Within PBE+U, V3Fe8CdO16 (space group #25) is found to have a net magnetization of 0.11 μB/atom.
Within PW91, L12 Pd3Fe (space group Pm-3m) (+1.2% biaxial strain in the (001) plane) is found to have a net magnetization of 1.05 μB/atom. Experimentally, unstrained Pd3Fe (Cu3Au type, Pm-3m) has a saturation moment per atom of 1.06 μB (300 K).
Within DFT (PBEsol), PbFe2SnO6 (space group #225) is found to have a net magnetization of 0.66 μB/atom.
Within DFT (PBE), Fe2Co4InSb (space group #166) (+4.5% [11-20]/[1-100] shear strain) is found to have a net magnetization of 1.41 μB/atom.
FePtNi6 (space group #123) was studied in r2SCAN meta-GGA, where its net magnetization equals 0.95 μB/atom.
NaVO2 (space group #12) was studied in HSE06 hybrid DFT, where its net magnetization equals 0.50 μB/atom.
Co2CuAl2 (space group #139) was studied in DFT (PBEsol), where its net magnetization equals 0.46 μB/atom.
L12 Fe3Ga (+1.5% biaxial strain in (001), no Poisson relaxation) was studied in DFT (PBE), where its net magnetization equals 1.75 μB/atom.